Calculated properties

A Si atom (bonded to 2 O at 1.66 to 1.75 Å, 1 N at 1.90 Å and 1 Ti at 2.57 Å; 3.4 Å from the defect's centre; 2.0 Å into the amorphous SiO2 from the electrode's outer plane) at F on O's site (2.0 Å into the amorphous SiO2 from the electrode's outer plane) in a stack of TiN(001)/a-SiO2/TiN(001) MIM structure with 1.7 added oxygen atoms per nm² was studied in PBEsol ΔSCF on r2SCAN geometries (remark: atoms' shifts narrowly missed their lab check; one small model of the interface; the oxide's binding energies are probably too high), where its Si 2p CEBE (zero at E_F, scale calibrated to one measured line) equals 101.42 eV.